Simulation summary

| compound | space group | method | result |
|---|---|---|---|
| Ga3Ge | Fm-3m | r²SCAN+rVV10 | calculated band gap 0.00 eV |
| Ca2AgSi2 | C2/m | r2SCAN | formation energy -0.50 eV/atom |
| Mg2Sc2Ti2O9 | P-3c1 | HSE06 | formation energy -3.28 eV/atom |
| CsK2In2AlSe6 | C2 | r²SCAN+rVV10 | density 4.21 g/cm³; energy above competing phases 27 meV/atom; cohesive energy 3.50 eV/atom |